Calculated properties

## NiTi2 in Fm-3m
EAM (force field) results
min. optical phonon freq. at Γ (imag. as negative): 229.6 cm^-1